Calculated properties

Q: What does rev-vdW-DF2 give for Mo(N(CH3)2)4 adsorbed on Si-terminated tetragonal MoSi2(112) precovered with 4.8 CH3 per nm² (surface cell area 1.65 nm²)?
A: The longest Mo–N bond in the adsorbed species is 1.95 Å and the internal C-N bond length of the adsorbate is 1.46 Å.